Simulation summary

Compound & System & Method & Remark & Result \\
\hline
α-quartz SiO2(0001) slab at a geminal hydroxyl coverage of 9.7 OH/nm² & etch step (*O)SiF3 + HCl(g) + H2O(g) → *OH + H2O(g) + SiClF3(g) (HCl breaking the last Si-O back bond, with H2O as the proton's relay; once the site has reacted with 1 HF), simulation cell of 1.44 nm² & HSE06-D3(BJ)//r2SCAN+rVV10 with a ωB97M-V cluster correction & r2SCAN+rVV10 missed its lab check on barriers & transition-state energy (relative to the separated reactants) 0.43 eV; reverse barrier (from the adsorbed products) 0.96 eV \\
gas-phase reaction e + ReO2(NH2) → NH2⁺ + ReO2 + 2e & - & B2GP-PLYP-D3(BJ)//ωB97X-D3(BJ) & not checked against measurements & thermochemical threshold energy at 0 K 15.90 eV \\